* NpRh₂Ge₂ [I4/mmm, tetragonal]: r2SCAN absorptive part ε_2 of the interband dielectric function averaged from 800 to 2500 nm 30
* LaRh2PtB [P4/mmm]: r2SCAN absorptive part ε_2 of the interband dielectric function averaged from 800 to 2500 nm 18
* LaNi6As4 [P-6m2]: r2SCAN absorptive part ε_2 of the interband dielectric function averaged from 800 to 2500 nm 36
* YNi₂In₃ [P6/mmm, hexagonal]: r2SCAN absorptive part ε_2 of the interband dielectric function averaged from 800 to 2500 nm 17
* Zr₃Rh₂PdZnIn₂ [Amm2, orthorhombic]: r2SCAN absorptive part ε_2 of the interband dielectric function averaged from 800 to 2500 nm 31
* Mg₄Ag₃Bi [R3̄m, rhombohedral]: r2SCAN absorptive part ε_2 of the interband dielectric function averaged from 800 to 2500 nm 39
* Pd₈ZnSb₂ [C2/m, monoclinic]: r2SCAN absorptive part ε_2 of the interband dielectric function averaged from 800 to 2500 nm 37
* AgSb [P1̄, triclinic]: r2SCAN absorptive part ε_2 of the interband dielectric function averaged from 800 to 2500 nm 22
* Zr2Zn3Ga3 [Pmmm]: r2SCAN absorptive part ε_2 of the interband dielectric function averaged from 800 to 2500 nm 12
* Ba5Al5Pb [P-6m2]: r2SCAN absorptive part ε_2 of the interband dielectric function averaged from 800 to 2500 nm 22
* SrPdPt3B [P6/mmm]: r2SCAN absorptive part ε_2 of the interband dielectric function averaged from 800 to 2500 nm 41
* TiRhIn [P4/mmm]: r2SCAN absorptive part ε_2 of the interband dielectric function averaged from 800 to 2500 nm 39
* ScPt₃Zn₂ [P4/mmm, tetragonal]: r2SCAN absorptive part ε_2 of the interband dielectric function averaged from 800 to 2500 nm 36
* Pd₄Ag₃Au₂ [C2/m, monoclinic]: r2SCAN absorptive part ε_2 of the interband dielectric function averaged from 800 to 2500 nm 29
* CaY₃Ir₈ [R3m, rhombohedral]: r2SCAN absorptive part ε_2 of the interband dielectric function averaged from 800 to 2500 nm 60
* Mn₃Ir [P4/mmm, tetragonal]: r2SCAN absorptive part ε_2 of the interband dielectric function averaged from 800 to 2500 nm 25
* VPt₂Al₄ [R3̄m, rhombohedral]: r2SCAN absorptive part ε_2 of the interband dielectric function averaged from 800 to 2500 nm 22
* Rh₄Ga₃Sn [I4/mmm, tetragonal]: r2SCAN absorptive part ε_2 of the interband dielectric function averaged from 800 to 2500 nm 15
* Ti3NiSi3 [C2/m]: r2SCAN absorptive part ε_2 of the interband dielectric function averaged from 800 to 2500 nm 35
* Mo₁₅Se₁₉ [R3̄c, rhombohedral]: r2SCAN absorptive part ε_2 of the interband dielectric function averaged from 800 to 2500 nm 11
* TmZrSb [I4/mmm, tetragonal]: r2SCAN absorptive part ε_2 of the interband dielectric function averaged from 800 to 2500 nm 25
* W₅Sb₄ [I4/m, tetragonal]: r2SCAN absorptive part ε_2 of the interband dielectric function averaged from 800 to 2500 nm 33
* Y₂Ir₄AlSn₃ [P4̄m2, tetragonal]: r2SCAN absorptive part ε_2 of the interband dielectric function averaged from 800 to 2500 nm 31
* Sr2Pt3Au4 [Fmmm]: r2SCAN absorptive part ε_2 of the interband dielectric function averaged from 800 to 2500 nm 32
* Ta3AlB8 [P6/mmm]: r2SCAN absorptive part ε_2 of the interband dielectric function averaged from 800 to 2500 nm 39
* CuAu₈In₂ [C2/m, monoclinic]: r2SCAN absorptive part ε_2 of the interband dielectric function averaged from 800 to 2500 nm 36
* ordered LaIn₀.₅Al₁.₅ [Fmmm, orthorhombic]: r2SCAN absorptive part ε_2 of the interband dielectric function averaged from 800 to 2500 nm 17
* Au₂ZnAl [Cm, monoclinic]: r2SCAN absorptive part ε_2 of the interband dielectric function averaged from 800 to 2500 nm 42
* CoSn₂ [C2/m, monoclinic]: r2SCAN absorptive part ε_2 of the interband dielectric function averaged from 800 to 2500 nm 38
* Ti4Sn2N [I4/mmm]: r2SCAN absorptive part ε_2 of the interband dielectric function averaged from 800 to 2500 nm 33
* V₂SnC [R3̄m, rhombohedral]: r2SCAN absorptive part ε_2 of the interband dielectric function averaged from 800 to 2500 nm 42
* Ba2HfNbN4 [P4mm]: r2SCAN absorptive part ε_2 of the interband dielectric function averaged from 800 to 2500 nm 3.2